Simulation summary

1. amorphous In-Ga-Zn oxide (In:Ga:Zn = 1:3:2), Ga atom (bonded to 4 O; 3.91 Å from the defect) at interstitial H (charge +1; as a hydroxyl; nearest metals Zn at 2.2 Å, Zn at 2.4 Å, In at 2.6 Å, Zn at 2.6 Å and Ga at 2.9 Å): DFT-r2SCAN (remark: such values missed their lab check; a learned potential made the glass) ⁷¹Ga quadrupolar coupling constant C_Q -28.0 MHz, EFG tensor asymmetry 0.31
2. Ga2O3 with an amorphous structure, Ga atom (bonded to 4 O at 1.81 to 1.86 Å), defect-free quenched configuration #5: r²SCAN with semicore states (remark: such values missed their lab check; a learned potential made the glass) ⁷¹Ga quadrupolar coupling constant C_Q 12.0 MHz
3. amorphous Ga-Zn-O with Ga:Zn = 1:1, Ga atom (bonded to 4 O; to 5 O without the defect; 2.63 Å from the defect) at an O vacancy (charge +2; the missing O was bonded to 2 Ga and 1 Zn; nearest metals Zn at 1.6 Å, Ga at 2.2 Å, Ga at 2.6 Å, Zn at 3.2 Å and Ga at 3.3 Å): DFT-r2SCAN (remark: such values missed their lab check; a learned potential made the glass; includes a lasting rearrangement of the glass) ⁷¹Ga quadrupolar coupling constant C_Q 15.2 MHz, EFG tensor asymmetry 0.67
4. amorphous In-Ga-Zn-O (In:Ga:Zn = 1:1:2), Ga atom (bonded to 4 O; 3.83 Å from the defect) at an O vacancy (charge +2; the missing O was bonded to 1 Ga and 3 Zn; nearest metals Zn at 2.2 Å, Zn at 2.3 Å, Zn at 2.3 Å, Ga at 2.7 Å and Zn at 3.2 Å): HSE06 on r²SCAN geometries (remark: such values missed their lab check; a learned potential made the glass; the sign means little, as η is near 1) ⁷¹Ga quadrupolar coupling constant C_Q -19.1 MHz
5. amorphous In-Ga-O with In:Ga = 2:1, Ga atom (bonded to 4 O; 3.97 Å from the defect) at an O vacancy holding one H (charge -1; as H on metal; the missing O was bonded to 4 In; nearest metals In at 2.0 Å, In at 2.2 Å, In at 2.4 Å, In at 2.6 Å and Ga at 3.4 Å): HSE06 on r²SCAN geometries (remark: such values missed their lab check; a learned potential made the glass; it may ionize in a larger cell; metals trap two of the electrons, and in HSE06 such forms are almost never as stable as charge +1; includes a lasting rearrangement of the glass) ⁷¹Ga quadrupolar coupling constant C_Q -27.6 MHz
6. amorphous In-Ga-Zn oxide (In:Ga:Zn = 2:1:1), Ga atom (with a share of the trapped electrons; neighbours O at 1.88, 1.91 and 2.06 Å; nearest metal In at 2.65 Å; 1.59 Å from the defect) at an O vacancy with one H 2.9 Å away (charge -1; as H on metal; the missing O was bonded to 2 In, 1 Ga and 1 Zn; the metals nearest to the vacant site are Ga at 1.6 Å, In at 1.9 Å, Zn at 2.3 Å, In at 2.3 Å and Zn at 3.0 Å): HSE06 on r²SCAN geometries (remark: such values missed their lab check; a learned potential made the glass; it may ionize in a larger cell; metals trap two of the electrons, and in HSE06 such forms are almost never as stable as charge +1; the sign means little, as η is near 1) ⁷¹Ga quadrupolar coupling constant C_Q 17.3 MHz, EFG tensor asymmetry 0.95
7. amorphous Ga-Zn-O with Ga:Zn = 2:1, Ga atom (bonded to 4 O; 2.50 Å from the defect) at interstitial H (charge -1; as H on metal; nearest metals Zn at 1.7 Å, Zn at 1.7 Å, Ga at 2.5 Å, Ga at 3.1 Å and Ga at 3.3 Å): LAK on r²SCAN geometries (remark: such values missed their lab check; a learned potential made the glass; usually not the lowest form at this charge; includes a lasting rearrangement of the glass) ⁷¹Ga quadrupolar coupling constant C_Q -12.6 MHz
8. amorphous In-Ga-Zn-O (In:Ga:Zn = 1:4:1), Ga atom (bonded to 6 O; 3.77 Å from the defect) at interstitial H (charge +1; as a hydroxyl; nearest metals Ga at 2.5 Å, Ga at 2.6 Å, Ga at 2.6 Å, Ga at 3.1 Å and Ga at 3.2 Å): LAK on r²SCAN geometries (remark: such values missed their lab check; a learned potential made the glass) ⁷¹Ga quadrupolar coupling constant C_Q 21.1 MHz
9. amorphous In-Ga-O with In:Ga = 1:2, Ga atom (neighbours O at 1.84, 1.94, 1.95 and 2.01 Å; H at 1.64 Å; nearest metal Ga at 3.06 Å; 1.64 Å from the defect) at an O vacancy holding one H (charge +1; as H on metal; the missing O was bonded to 1 In and 2 Ga; nearest metals Ga at 1.9 Å, In at 2.2 Å, Ga at 2.3 Å, Ga at 3.1 Å and Ga at 3.7 Å): LAK on r²SCAN geometries (remark: such values missed their lab check; a learned potential made the glass; the sign means little, as η is near 1) ⁷¹Ga quadrupolar coupling constant C_Q -6.2 MHz, EFG tensor asymmetry 0.96
10. amorphous In-Ga-Zn oxide (In:Ga:Zn = 1:3:6), Ga atom (with a share of the trapped electrons; neighbours O at 1.89, 1.92 and 1.93 Å; nearest metal Zn at 2.37 Å; 3.08 Å from the defect) at an O vacancy holding one H (charge -1; as H on metal; the missing O was bonded to 2 Ga and 2 Zn; nearest metals Zn at 1.8 Å, Zn at 2.2 Å, Ga at 2.7 Å, Ga at 3.1 Å and Ga at 3.4 Å): DFT-r2SCAN (remark: such values missed their lab check; a learned potential made the glass; it may ionize in a larger cell; metals trap two of the electrons, and in HSE06 such forms are almost never as stable as charge +1) ⁷¹Ga quadrupolar coupling constant C_Q -21.3 MHz, EFG tensor asymmetry 0.38
11. amorphous Ga-Zn-O with Ga:Zn = 1:2, Ga atom (bonded to 4 O; 3.85 Å from the defect) at an O vacancy holding two H (charge 0; as two H on metals; the missing O was bonded to 1 Ga and 3 Zn; nearest metals Ga at 1.8 Å, Zn at 2.1 Å, Zn at 2.2 Å, Zn at 3.1 Å and Zn at 3.2 Å): DFT-r2SCAN (remark: such values missed their lab check; a learned potential made the glass; includes a lasting rearrangement of the glass) ⁷¹Ga quadrupolar coupling constant C_Q 9.4 MHz, EFG tensor asymmetry 0.67
12. amorphous In-Ga-Zn oxide (In:Ga:Zn = 3:2:1), Ga atom (bonded to 4 O at 1.82 to 1.89 Å) (the lower in coupling of 2 such), defect-free, quenched sample 5: LAK on r²SCAN geometries (remark: such values missed their lab check; a learned potential made the glass) ⁷¹Ga quadrupolar coupling constant C_Q -20.5 MHz